| crystal | system | theory | remark | result |
|---|---|---|---|---|
| post-reactive complex for VOCl3 + AlH3 → VH(O)Cl2 + AlH2Cl (ligand exchange, gas phase) | singlet | r2SCAN-D4//ωB97X-D3(BJ) | not checked against measurements | ΔH(298 K) relative to separated reactants -151.6 kJ/mol |
| SiCl/MoSi2(110) (tetragonal phase, Mo/Si-terminated) | - | optB88-vdW//rev-vdW-DF2 | the same calculation in rev-vdW-DF2 missed its lab check | ΔEf (vs. SiH4(g), HCl(g), H2(g)) -1.51 eV |